DFT results

tetragonal Ga2Al3P5 (I-4m2), external pressure of 4.5 GPa | DFT-PBE | lattice constant a 3.831 Å | lattice constant c 27.03 Å | density 3.141 g/cm³ | mean distance to the nearest neighbour 2.343 Å | shortest distance from Al to its first shell of neighbours 2.342 Å | longest distance from Al to its first shell of neighbours 2.345 Å
rhombohedral RhPt (R-3m), under +1.2% shear between [1-100] and [11-20] | DFT-PBE | density of states within about 0.2 eV of the Fermi level 1.796 states/eV per atom | mean Fermi velocity 4.093 10⁵ m/s | energy relative to the unstrained cell 0.609 meV/atom | shear stress 1.135 GPa